{"formula": "P-6m2 ZrTe(10-11) on P42/mnm MgF2(101), fit 2", "xc": "r2SCAN+rVV10", "remark": "this method failed a lab check: work of separation", "separation work [J/m^2]": 0.838}
{"formula": "Ni₃C(10-14) [R-3c] grown on PrCd(110) [Pm-3m]", "xc": "r2SCAN+rVV10", "separation work [J/m^2]": 3.28, "shortest film–substrate distance [angstrom]": 2.53, "work function difference (film minus the substrate) [eV]": 1.40}
{"formula": "NbGa₃(112) [I4/mmm] grown on AuSn(0001) [P6₃/mmc]", "xc": "r2SCAN+rVV10", "separation work [J/m^2]": 1.83, "shortest film–substrate distance [angstrom]": 2.51, "work function difference (film minus the substrate) [eV]": 0.0539}
{"formula": "Ge₂As₂Te₅(0001) [P-3m1] grown on Sb₂Te₃(0001) [R-3m]", "xc": "r2SCAN+rVV10", "separation work [J/m^2]": 0.362, "shortest film–substrate distance [angstrom]": 3.71, "potential step due to the interface dipole [eV]": 0.200}
{"formula": "P-62m Pt2Ge(10-10) on Pmmn Cu3Sn(001)", "xc": "r2SCAN+rVV10", "separation work [J/m^2]": 2.50, "shortest film–substrate distance [angstrom]": 2.45, "work function difference (film minus the substrate) [eV]": 0.526}
{"formula": "Te(10-10) [P3₁21] grown on PbCl₂(101) [Pnma]", "xc": "r2SCAN+rVV10", "separation work [J/m^2]": 0.359, "shortest film–substrate distance [angstrom]": 3.43, "potential step due to the interface dipole [eV]": -0.306}
{"formula": "P63mc AlN(10-10) on P63/mmc BN(0001)", "xc": "r2SCAN+rVV10", "separation work [J/m^2]": 0.371, "shortest film–substrate distance [angstrom]": 1.70, "potential step due to the interface dipole [eV]": 0.264}
{"formula": "Ag(111) in contact with tungsten carbide-type TaN(10−10)", "xc": "r2SCAN+rVV10", "ideal work of separation (W_sep) [J/m^2]": 1.34, "work of adhesion (capped at twice the metal surface energy) [J/m^2]": 1.34, "Young contact angle θY [degrees]": 85.2, "interfacial spacing d [angstrom]": 2.29}
{"formula": "Li(110) [Im-3m] grown on PtAl(110) [P2₁3], coincidence cell 4", "xc": "r2SCAN+rVV10", "separation work [J/m^2]": 2.65, "shortest film–substrate distance [angstrom]": 2.48, "work function difference (film minus the substrate) [eV]": -1.54}
{"formula": "SrGeTeO₆(11-20) [P312] grown on TiO₂(101) [P4₂/mnm]", "xc": "r2SCAN+rVV10", "separation work [J/m^2]": 1.63, "shortest film–substrate distance [angstrom]": 1.88, "potential step due to the interface dipole [eV]": -0.140}
{"formula": "In(110) [I4/mmm] grown on Cr₃Si(110) [Pm-3n], coincidence cell 4", "xc": "r2SCAN+rVV10", "separation work [J/m^2]": 3.07, "shortest film–substrate distance [angstrom]": 2.64, "work function difference (film minus the substrate) [eV]": -0.139}
{"formula": "YScO₃(110) [Pnma] grown on MgTi₂O₅(110) [Cmcm]", "xc": "r2SCAN+rVV10", "separation work [J/m^2]": 1.66, "shortest film–substrate distance [angstrom]": 1.93, "potential step due to the interface dipole [eV]": -1.74}
{"formula": "Mg₂NF(001) [I4₁/amd] grown on SrTiO₃(100) [Pm-3m]", "xc": "r2SCAN+rVV10", "separation work [J/m^2]": 1.66, "shortest film–substrate distance [angstrom]": 1.80, "potential step due to the interface dipole [eV]": 0.262}
{"formula": "Sr(10-10) [P6₃/mmc] grown on Lu₂Si₂O₇(110) [C2/m]", "xc": "r2SCAN+rVV10", "remark": "this method failed a lab check: work of separation", "separation work [J/m^2]": 0.751}
{"formula": "La₄O₄Se₃(100) [Amm2] grown on Gd₃BiO₃(001) [C2/m]", "xc": "r2SCAN+rVV10", "separation work [J/m^2]": 1.14, "shortest film–substrate distance [angstrom]": 2.29, "potential step due to the interface dipole [eV]": 0.945}
{"formula": "BN(0001) [P6₃/mmc] grown on Si₂N₂O(010) [Cmc2₁]", "xc": "r2SCAN+rVV10", "separation work [J/m^2]": 0.405, "shortest film–substrate distance [angstrom]": 1.64, "potential step due to the interface dipole [eV]": -0.543}